Calculated properties

[HSE06] PtTiO4 [Cmmm]: calculated E_gap = 1.33 eV